Calculated properties

| Crystal | Space group | System | Theory | Result |
|---|---|---|---|---|
| hexagonal RuNi₅Cu₂ | P-6m2, no. 187 | - | r2SCAN meta-GGA | magnetic moment per atom 0.57 μ_B/atom |
| tetragonal ordered Ge₀.₅Si₀.₅O₂ | P-42₁m, no. 113 | (100) plane strained biaxially by +0.8% | rigid-ion Morse (force field) | ΔE vs. the undeformed cell 2.029 meV per atom; average in-plane normal stress (+ tensile, − compressive) 4.527 GPa |
| Ru3Ir2NiAl2 | P4/mmm | - | PET-OMat-S (machine-learned potential) | ΔHf -0.28 eV atom⁻¹ |
| rhombohedral In₂Ga₄AlSb₇ | R3m, no. 160 | (11-20) plane strained biaxially by +1.5% | PET-MAD-S 1.6 (machine-learned potential) | ΔE vs. the undeformed cell 4.047 meV per atom; average in-plane normal stress (+ tensile, − compressive) 1.386 GPa |
| monoclinic CdSn₂HgSe₄ | P2/m, no. 10 | constrained to the MgSn₂HgSe₄ lattice | HSE06 hybrid DFT | electronic DOS in a window of about ±0.2 eV centered on the Fermi energy 0.169 states/eV per atom |
| tetragonal Ca₃Ag₂Al | P4/mmm, no. 123 | - | WC | electronic DOS in a window of about ±0.2 eV centered on the Fermi energy 0.664 states/eV per atom |
| tetragonal Ta₂P | I4/mcm, no. 140 | - | r2SCAN meta-GGA | volumetric mass density 14.09 g/cm³; mean nearest-neighbor separation 2.577 angstrom; cell parameter a 5.975 angstrom; c 5.190 angstrom; P-site bond length averaged over the 10 nearest neighbours 2.581 angstrom |
| trigonal Ga₂Al₂NAs₃ | P3m1, no. 156 | - | r2SCAN meta-GGA | volumetric mass density 4.626 g/cm³; mean nearest-neighbor separation 2.234 angstrom; cell parameter a 3.801 angstrom; c 12.40 angstrom; N-site bond length averaged over the 4 nearest neighbours 2.142 angstrom |